Simulation summary

* amorphous In$_2$O$_3$ (a-In$_2$O$_3$), O atom (bonded to 3 In; 3.59 Å from the defect) at interstitial H (charge -1; as H on metal; nearest metals In at 1.7 Å, In at 3.1 Å, In at 3.1 Å, In at 3.2 Å and In at 3.5 Å): HSE06 on r²SCAN geometries (remark: such values missed their lab check; a learned potential made the glass; usually not the lowest form at this charge; includes a lasting rearrangement of the glass) ¹⁷O quadrupole coupling C_Q (eQV_zz/h) 6.03 MHz
* a single Fe adatom on bare β-Si3N4(0001): HSE06//r²SCAN+rVV10 (remark: the same calculation in r2SCAN+rVV10 missed its lab check on barriers; the surface is metastable, as it has a lower form) E$_a$ for hopping along the fast-diffusion direction 1.513 eV
* a shorted capacitor of wurtzite Ga0.67Sc0.33N (0001) between Ti-ended TiC(111) electrodes, 8 cation planes thick, ordered alloy with zigzag chains of the rarer cation, rock-salt TiC strained to fit the film, single domain, at the interface that the polarization points toward: r²SCAN+rVV10 (remark: not checked against measurements; the electrode is strained by up to 6.3%; an interface reacted; the film reconstructed here) surface density of contacts between the film's N and the electrode's Ti 31.7 per nm², minimum N(film)–Ti(electrode) interatomic distance d$_{min}$ 1.98 Å, average contact length d$_{avg}$ from nitrogen in the film to titanium in the electrode 2.05 Å, surface density of contacts between the film's Ga and the electrode's Ti 17.6 per nm², minimum Ga(film)–Ti(electrode) interatomic distance d$_{min}$ 2.76 Å, average contact length d$_{avg}$ from gallium in the film to titanium in the electrode 3.05 Å
* α-Al$_2$O$_3$, nearest-neighbor Cu$_\text{i}$–Mg$_\text{Al}$ pair, charge -1, spin 1/2, about C3 symmetry, nucleus: Cu with 2 Al at 2.12 to 2.35 Å and 6 O at 2.14 to 2.18 Å, part of the defect, 2.12 Å from the atom with the most spin: hybrid DFT (HSE06) (remark: not checked against measurements; this charge is never the stable one) copper-63 quadrupolar coupling constant -6.93 MHz, η$_Q$ 0.00
* bare (001) surface of C54-TiSi$_2$, Mo atom (in C6MoO5; bonded to 6 C) of reacted Mo(CO)6 (split into C6MoO5 (on Si and Ti) and O (on Si and Ti)), surface coverage 0.64 nm⁻²: r²SCAN ΔSCF on r²SCAN+rVV10 geometries (remark: not checked against measurements; the thin slab distorts; the surface is metastable, as it has a lower form; other products may be lower; less sure for a transition metal in a compound) vacuum-referenced Mo 3d5/2 binding-energy shift from Mo bonded to 6 C in gas-phase molybdenum hexacarbonyl (using the adsorbate-free surface's work function) -2.82 eV, initial-state part of the Mo 3d5/2 shift (relative to Mo bonded to 6 C in gaseous hexacarbonylmolybdenum, after adding the adsorbate-free surface's work function) -0.82 eV, final-state (screening) part of the Mo 3d5/2 shift (relative to Mo bonded to 6 C in gaseous hexacarbonylmolybdenum, after adding the adsorbate-free surface's work function) -2.00 eV
* monoclinic HfO$_2$, nearest-neighbor Nb$_\text{Hf}$–Ba$_\text{Hf}$ pair, energetically preferred configuration in each charge state: hybrid DFT (HSE06) (remark: the pair may not be bound; the supercell may bias an open shell's anisotropy; it may have changed its form; not checked against measurements) Fermi level above E$_V$ at which the stable charge state changes between -2 and -3, for a hydrostatic volume change of +1.5% 4.972 eV, CTL (-2/-3) referenced to the valence band edge, -2% in-plane biaxial strain on (001) 5.063 eV
* OsSi (space group Pm$\bar{3}$m, #221), isolated 2.29 nm thick (110) slab, number of atomic layers: 11, T: 300 K, transport axis: [1$\bar{1}$0]: PBEsol on rescaled r²SCAN geometries (remark: not checked against measurements) G$_{ball}$/W 12.9 G₀/nm, ballistic conductance per unit area 0.439 ×10¹⁵ S/m², Sharvin conductance per unit area relative to the bulk value 0.933, conductivity relative to bulk at the same constant relaxation time 0.573
* structurally distorted (100)-oriented cubic TaN with a bare surface, surface Ta atom (bonded to 5 N and H, and to C of the adsorbate; 0.7 Å below the adsorbate-free surface's top heavy atom) beside intact adsorbed Pt(MeCp)Me3, surface coverage 0.65 nm⁻²: RPBE ΔSCF on r²SCAN+rVV10 geometries (remark: its lab check passed, but had no case like this; the thin slab distorts; the surface is metastable, as it has a lower form; partly dissociated, with a bond stretched by over 18%; the slab is probably too thin, so it may be 0.4 eV off; its calibration, in a metal, may not carry over) E$_B$(Ta 4f7/2) (E$_F$ = 0, calibrated to one experimental line) 23.90 eV
* wurtzite AlN (space group P63mc), Hf on Al's site next to O on N's site, charge +1, spin 1/2, about C1 symmetry, nucleus: O with 3 Al at 1.86 to 2.02 Å and 1 Hf at 2.13 Å, part of the defect, 2.13 Å from the atom with the most spin: PBEsol on HSE06 geometries ¹⁷O isotropic hyperfine coupling constant -75.5 MHz, axial component of the ¹⁷O hyperfine tensor, (A∥ − A$_{iso}$)/2 -9.43 MHz, ¹⁷O quadrupolar coupling constant C$_Q$ -1.35 MHz, net spin within the atom's Voronoi cell 0.091 electrons
* diamond-cubic Ge (space group Fd-3m), Bi on Ge's site next to a vacancy of Ge, in its lowest form at each charge: DD-r²SCAN (remark: the spin is unsure) algebraically smallest eigenvalue of P$_{ij}$, the elastic dipole tensor, in the -1 charge state with E$_F$ at the valence-band edge (positive if the crystal expands) -2.4 eV, intermediate principal value of the elastic dipole tensor (positive = expansive) for charge state -1, Fermi level at the VBM -2.4 eV, largest principal value of the elastic dipole tensor in charge state -1 with the Fermi level at the VBM (positive for lattice expansion) -0.6 eV
* amorphous In-Zn-O with In:Zn = 1:2, O atom (bonded to 1 In and 3 Zn; to 2 In and 2 Zn without the defect; 3.45 Å from the defect) at an O vacancy (charge +2; the missing O was bonded to 1 In and 3 Zn; nearest metals Zn at 1.6 Å, Zn at 2.2 Å, Zn at 2.2 Å, In at 3.2 Å and In at 3.3 Å): HSE06 on r²SCAN geometries (remark: such values missed their lab check; a learned potential made the glass; includes a lasting rearrangement of the glass) ¹⁷O quadrupole coupling C_Q (eQV_zz/h) 4.64 MHz
* elementary step HCOOH* ⟶ HCOO* + H* on an Ir(111) surface precovered with hexafluoroacetylacetonate at 1.9 nm⁻², 1.61 nm² cell, hfac: hexafluoroacetylacetonate: r²SCAN+rVV10//rev-vdW-DF2 (remark: not checked against measurements) reaction energy with each species adsorbed separately -0.75 eV
* clean InAs(110), surface As atom (bonded to 3 In, and to Si of the adsorbate; 0.3 Å below the adsorbate-free surface's top heavy atom) beside the adsorbed product of the step SiMe3(NMe2) → SiMe3* + NMe2*, surface coverage 0.64 nm⁻²: r²SCAN+rVV10 (remark: the product may have lower forms) length of the shortest arsenic–indium bond 2.62 Å, largest bonded As–In distance 2.72 Å, d(As–Si_ads) 2.37 Å
* BCl$_3$/Ni(100), clean surface, coverage 1.04 per nm², reacted: split into BCl (on Ni) and 2 × Cl (on Ni), 2 B-Cl bonds opened: vdW-DF2 (remark: the same calculation in r2SCAN+rVV10 missed its lab check; other products may be lower) adsorption energy with surface reaction, referenced to the gas-phase molecule (exothermic negative) -2.39 eV
* C dangling bond with three Si neighbors and an added H atom near the polar 4H-SiC/SiO$_2$ interface in model 4, 0.9 Å inside 4H-SiC from interface 2, SiO$_2$/4H-SiC on the (000$\bar{1}$) C face: HISS (remark: one site in one model; shallow levels aren't counted; a lower structure may be missing) charge state of lowest formation energy for E$_F$ from E$_v$ to E$_c$ of 4H-SiC 0.00 e
* the transition state of the gas-phase ligand exchange Ni(dmap)2 + SiH(CH3)3 → NiH(dmap) + Si(CH3)3(OCH(CH2N(CH3)2)(CH3)), triplet path; dmap: 1-dimethylamino-2-propoxide: ωB97X-D3(BJ) imaginary frequency ν‡ (absolute value) 100 cm^-1, nickel–silicon interatomic distance for the additional bond joining the reactants 2.84 Å, Mayer bond order of the additional Ni–Si bond between the two reactants 0.21, net Hirshfeld charge on the first reactant moiety 0.10 e, summed atomic spin populations Σρ_spin of the reactant 1 fragment 1.92
* amorphous Ga-Zn-O with Ga:Zn = 2:1, Zn atom (bonded to 4 O; 3.27 Å from the defect) at an O vacancy (charge +2; the missing O was bonded to 2 Ga and 1 Zn; nearest metals Zn at 1.9 Å, Ga at 1.9 Å, Ga at 3.0 Å, Zn at 3.3 Å and Ga at 3.5 Å): DFT (r2SCAN) (remark: such values missed their lab check; a learned potential made the glass) nuclear quadrupole coupling constant C_Q of ⁶⁷Zn 25.7 MHz, asymmetry parameter η of the electric field gradient tensor 0.10
* In_Si–H near the SiO$_2$-on-Si(001) interface, model 3, 3.4 Å on the silicon side of interface no. 1: TASK (remark: one site in one model; shallow levels aren't counted) stable charge state throughout the Si band gap 0.00 e
* amorphous SiO2 with 4.1 Si-CH3 per nm², one impact of a neutral 25 eV Ar atom, incident along the normal, aimed at a point 0.1 Å from the highest Si atom, on a line that passes 1.28 Å from H 1.7 Å above the top and 1.40 Å from C 0.8 Å above the top, slab at 0 K: DFT (r2SCAN) (remark: not checked against measurements; one trajectory, not a mean; a learned potential made the glass; too near zero to tell its sign) permanent energy change of the relaxed substrate and any sputtered or scattered species at rest, referenced to the unbombarded substrate and free projectile -0.02 eV
* addition reaction MoOCl$_4$ + HCOOH → Mo(HCOO)(OH)Cl$_4$ in the gas phase: transition-state theory with Eckart tunneling on PW6B95-D3(BJ)//ωB97X-D3(BJ) (remark: not checked against measurements; may be far slower at low pressure) common logarithm of the high-pressure limiting rate coefficient in cm³ molecule⁻¹ s⁻¹ at 100 °C -28.0, common logarithm of the high-pressure limiting rate coefficient in cm³ molecule⁻¹ s⁻¹ at 200 °C -25.1, common logarithm of the high-pressure limiting rate coefficient in cm³ molecule⁻¹ s⁻¹ at 300 °C -23.2, common logarithm of the high-pressure limiting rate coefficient in cm³ molecule⁻¹ s⁻¹ at 400 °C -21.8
* Pd in place of one Cu atom 5.4 Å below the Cu(100) surface: rev-vdW-DF2 perpendicular height of palladium measured from the outermost atoms of the clean surface -5.33 Å, shift of Pd from its lattice site 0.03 Å, distance from the palladium atom to its nearest copper neighbor 2.58 Å, Bader charge on Pd -0.38 e, largest atomic displacement in the host lattice 0.07 Å
* a bilayer of α-In2Se3-type In2S3 (fourfold side up) on α-In2Se3-type In2S3 (fourfold side down) sliding from AbBcA BaCcB to AbBcA CbAaC stacking, under a vertical pressure of 1 GPa, sites lettered from the bottom, anions in capitals: r²SCAN+rVV10 (remark: not checked against measurements; a layer's own planes slip at some shifts, so it may keep its form only by symmetry) fixed lattice constant (a = a$_{monolayer}$) 3.868 Å, change in electrostatic potential difference across the slab (vacuum above minus vacuum below) 1.2 mV, switchable 2D sheet polarization (half the size of the change in dipole per area normal to the plane) 0.005 pC/m, peak shear stress between the layers 579 MPa
* H diffusion away from the bulk at the Al-terminated Al$_3$Ti(110) surface, 1.4 × 10¹⁴ H atoms/cm², from the preferred site 2.15–5 Å deep to the preferred subsurface site in the top 2.15 Å, tunneling not included: BEEF-vdW + harmonic transition-state theory on rescaled rev-vdW-DF2 geometries and vibrations (remark: not checked against measurements) log₁₀[k(200 °C)/s⁻¹] 10.7, log₁₀[k(300 °C)/s⁻¹] 11.1, log₁₀[k(400 °C)/s⁻¹] 11.4
* ordered Hf$_{0.5}$Zr$_{0.5}$O$_2$ (space group Pc, #7), Y$_\text{Zr}$, polar orthorhombic phase, Hf and Zr in alternate (001) planes, charge 0, spin 1/2, about C1 symmetry, nucleus: Hf with 7 O at 2.05 to 2.21 Å, 2.16 Å from the atom with the most spin: PBEsol on HSE06 geometries (remark: a lower, rearranged state exists) net spin within the atom's Voronoi cell -0.011 electrons
* PtAl$_2$ (space group Fm$\bar{3}$m, #225), isolated 0.49 nm thick (100) slab, 3 atomic layers, symmetric Al termination: DFT (r2SCAN) (remark: not checked against measurements) energy per atom relative to the bulk crystal at 0 K (excess atoms referenced to Al metal) 0.640 eV atom⁻¹, excess energy per unit nominal surface area at 0 K with metallic aluminum as the reference for surplus atoms 1.47 J/m^2
* amorphous In-Zn-O with In:Zn = 1:3, Zn atom (bonded to 4 O; 2.57 Å from the defect) at an O vacancy (charge 0; the missing O was bonded to 4 Zn; nearest metals Zn at 1.2 Å, Zn at 1.5 Å, Zn at 2.6 Å, Zn at 3.0 Å and Zn at 3.0 Å): LAK on r²SCAN geometries (remark: such values missed their lab check; a learned potential made the glass; it may ionize in a larger cell; includes a lasting rearrangement of the glass) nuclear quadrupole coupling constant C_Q of ⁶⁷Zn 23.4 MHz
* reaction 7/5 WO2Cl2(g) + 4/5 SiH(CH3)3(g) → W(s) + 2/5 WOCl3(g) + 4/5 SiCl2(g) + 12/5 CO(g) + 4 H2(g): ωB97M-V with measured sublimation enthalpies (remark: this method missed its lab check) enthalpy of reaction at 298 K 4.71 eV
* aqueous oxidation of the Si-H bond of SiH2(CH3)-H (a cluster model of hydrogen-rich SiC or SiCO) by HO2⁻, multistep oxidation in 1 M etchant with 3 extra explicit solvent waters: PBE0-D3(BJ)/SMD//B3LYP-D4 (remark: this method missed its lab check; the change with temperature is unreliable) lg(k/s⁻¹) per bond from Eyring theory at 80 °C and c(etchant) = 1 mol/L 0.6
* Ta substituting for Ru at the coincidence interface of RuAl(110) with O-terminated α-quartz SiO2(0001), one solute atom per 1.26 nm², matched at 10:6 surface cells, rotated by 0°, SiO2 strained by 1.1% and -1%: DFT (PBEsol) (remark: not checked against measurements; an idealized interface, with no sites tried inside the SiO2; the partner has distorted; the interface was relaxed in a higher electronic state) impurity segregation energy at the most favourable site with respect to a substitutional lattice site in bulk RuAl (negative = exothermic) -2.43 eV
* Ga7AlAs8 (space group F-43m), Cu on Al's site, an ordered alloy: DFT (r2SCAN) Q$_{Bader}$(Cu), q = 0 0.28 e, Q$_{Bader}$(Cu), q = -1 0.26 e, Q$_{Bader}$(Cu), q = -2 0.20 e
* amorphous indium gallium zinc oxide with an atomic ratio of In:Ga:Zn = 2:3:1, Ga atom (bonded to 5 O; 3.91 Å from the defect) at an O vacancy holding two H (charge +2; as one H on metal and a hydroxyl; the missing O was bonded to 1 In, 2 Ga and 1 Zn; nearest metals Ga at 1.8 Å, Ga at 2.3 Å, In at 2.4 Å, Zn at 2.8 Å and Ga at 3.4 Å): DFT (r2SCAN) (remark: such values missed their lab check; a learned potential made the glass) C_Q(⁷¹Ga) -12.7 MHz, asymmetry parameter η of the electric field gradient tensor 0.59
* Bi-substituted SrHfO$_3$ perovskite (2 Bi replacing Sr, 1 Sr vacancy, 8-f.u. cell), lowest in energy of the configurations tested, no applied stress, space group Pm, referred to pseudocubic axes a ≤ b ≤ c: r²SCAN+rVV10 (remark: not checked against measurements) unit-cell dimension a 4.063 Å, cell parameter along the b axis 4.064 Å, cell parameter along the c axis 4.082 Å, V$_{cell}$/Z 67.40 Å³, average bond angle at the anions bridging octahedra 155.9 °, largest deviation of α, β or γ from 90° 0.2 °